Calculated properties

formula & case & method & remark & result \\
\hline
the aqueous equilibrium [As(H3SiO4)(OH)2] + H4SiO4 ⇌ [As(H3SiO4)2(OH)] + H2O & ligand, in any protonation state: silicate & LC-ωPBE-D3(BJ)/SMD//B3LYP-D4 with no outer waters & not checked against measurements, and ωB97M-V/SMD's mean absolute error on binding constants is 9.3 log units & log K value for the reaction at 25 °C -0.6 \\
ligand exchange between [Hf(OH)6]²⁻ and C6H6O3 in water (yielding [Hf(C6H5O3)(OH)5]²⁻ + H2O) & ligand, in any protonation state: maltolate & ωB97M-V/SMD//B3LYP-D4 with no outer waters & not checked against measurements, and ωB97M-V/SMD's mean absolute error on binding constants is 9.3 log units & log K value for the reaction at 25 °C 4.0; standard Gibbs free energy change for the reaction at 25 °C -22.9 kJ/mol \\
association of [WO3(OH)]⁻ with C2H6O2 in aqueous solution, yielding [WO2(C2H4O2)(OH)(H2O)]⁻ & ligand, in any protonation state: ethylene glycol & PBE0-D3(BJ)/SMD//B3LYP-D4 with no outer waters & not checked against measurements, and ωB97M-V/SMD's mean absolute error on binding constants is 9.3 log units & log K value for the reaction at 25 °C -2.2 \\
reaction of [TiO(OH)4]²⁻ with C2H6O2 in water to give [TiO(C2H4O2)(OH)2]²⁻ plus 2 H2O & ligand, in any protonation state: ethylene glycol & DLPNO-CCSD(T)/CBS//B3LYP-D4 plus ωB97M-V/SMD solvation with no outer waters & not checked against measurements, and ωB97M-V/SMD's mean absolute error on binding constants is 9.3 log units & log K value for the reaction at 25 °C 3.0 \\
[Sb(OH)6]⁻ + C2H4O2 = [Sb(C2H3O2)(OH)5]⁻ + H2O (aqueous) & ligand, in any protonation state: acetate & DLPNO-CCSD(T)/CBS//B3LYP-D4 plus ωB97M-V/SMD solvation with no outer waters & not checked against measurements, and ωB97M-V/SMD's mean absolute error on binding constants is 9.3 log units & log K value for the reaction at 25 °C 0.8 \\
reaction of [RuO(OH)4] with C6H8O7 in water to give [RuO2(C6H6O7)(H2O)] and 2 H2O & ligand, in any protonation state: citrate & ωB97M-V/C-PCM//B3LYP-D4 with no outer waters & not checked against measurements, and ωB97M-V/SMD's mean absolute error on binding constants is 9.3 log units & log K value for the reaction at 25 °C -1.1 \\
displacement of 2 H2O from [Zr(OH)2(H2O)6]²⁺(aq) by C2H4O3(aq) to form [Zr(C2H3O3)(OH)(H2O)5]²⁺(aq) & ligand, in any protonation state: glycolate & r2SCAN-D4/SMD//B3LYP-D4 with no outer waters & not checked against measurements, and ωB97M-V/SMD's mean absolute error on binding constants is 9.3 log units & log K value for the reaction at 25 °C 4.3 \\
the aqueous equilibrium [Ge(HPO4)(OH)4]²⁻ + H3PO4 ⇌ [Ge(HPO4)(H2PO4)(OH)3(H2O)]²⁻ & ligand, in any protonation state: phosphate & ωB97M-V/C-PCM//B3LYP-D4 with no outer waters & not checked against measurements, and ωB97M-V/SMD's mean absolute error on binding constants is 9.3 log units & log K value for the reaction at 25 °C 8.6 \\
complex formation equilibrium H3PO4 + [TiO(H3PO4)(H2O)4]²⁺ ⇌ [Ti(H2PO4)(H3PO4)(OH)(H2O)3]²⁺ + H2O in aqueous medium & ligand, in any protonation state: phosphate & r2SCAN-D4/SMD//B3LYP-D4 with no outer waters & not checked against measurements, and ωB97M-V/SMD's mean absolute error on binding constants is 9.3 log units & log K value for the reaction at 25 °C 6.4 \\
the aqueous equilibrium [Zr(OH)4(H2O)2] + C7H6O2 ⇌ [Zr(C7H5O2)(OH)3(H2O)2] + H2O & ligand, in any protonation state: benzoate & PBE0-D3(BJ)/SMD//B3LYP-D4 with 12 explicit outer waters & not checked against measurements, and ωB97M-V/SMD's mean absolute error on binding constants is 2.5 log units & log K value for the reaction at 25 °C 3.5 \\
aqueous equilibrium [MoO(OH)3(H2O)] + NO3⁻ + H⁺ ⇌ [MoO(NO3)(OH)2(H2O)2] & ligand, in any protonation state: nitrate & PBE0-D3(BJ)/SMD//B3LYP-D4 with no outer waters and a literature proton hydration energy & not checked against measurements, and ωB97M-V/SMD's mean absolute error on binding constants is 9.3 log units & log K value for the reaction at 25 °C -0.7 \\
ReO3(OH)(H2O) + C2H2O4 = ReO3(C2HO4)(H2O)2 (aqueous) & ligand, in any protonation state: oxalate & PBE0-D3(BJ)/SMD//B3LYP-D4 with 12 explicit outer waters & not checked against measurements, and ωB97M-V/SMD's mean absolute error on binding constants is 2.5 log units; a species may have a lower form & log K value for the reaction at 25 °C -2.3 \\